Calculated properties

HSEsol run on Sn3HgPb2S6 (space group C2/m) (remark: doubtful) finished: direction-averaged hole mass m_h (harmonic mean) = 0.210 m₀
HSE06 run on ZnAg2SiS2Se2 (space group Fmm2) finished: effective mass of electrons = 0.19 m₀
optPBE-vdW run on CuCrSi2Te6 (space group R3) (remark: doubtful: it includes the strain energy of another functional's geometry) finished: ΔE_f = -0.04 eV/atom
r²SCAN run on ordered Ba0.5Sr0.5BiBS4 (space group Cm) finished: mass per unit volume = 4.430 g/cm^3, nearest-neighbor distance averaged over all atoms = 2.197 angstrom, unit cell dimension a = 14.82 angstrom, unit-cell edge length b = 6.235 angstrom, unit cell dimension c = 7.630 angstrom, interaxial angle β in the conventional cell = 101.6 degrees
LDA run on AsSAt (space group P21/m) finished: θ_D from elastic constants = 122.0 K
HSE06 run on RuCaO4 (space group I41/a), (001) biaxial strain, ε = -1% finished: unit cell dimension a = 5.153 angstrom, unit cell dimension c = 11.68 angstrom, mass per unit volume = 4.394 g/cm^3, nearest-neighbor distance averaged over all atoms = 1.870 angstrom, shortest O–X distance (X in the first shell) = 1.758 angstrom, longest center-to-vertex distance in the O coordination polyhedron = 1.758 angstrom
r2SCAN+rVV10 run on Al5CoY (space group P4/mmm) finished: density of states N(E) averaged over approximately E_F ± 0.2 eV = 0.253 states/eV per atom
r²SCAN run on CrMgSr2O6 (space group I4/m) finished: wavenumber of the lowest-lying optical phonon at the Brillouin zone centre (negative if imaginary) = 25.68 cm⁻¹